Simulation summary

At the DFT (r2SCAN) level, H_i migration in diamond-cubic C (+1 charge state) shows a 3D migration barrier of 0.21 eV.
At the hybrid DFT (HSE06) level, a (11-20) slab of InLaO3 [P63/mmc, #194] (terminated by InLaO3 over InLaO3, from the bulk band edges) shows an E_vac − E_VBM of 6.22 eV.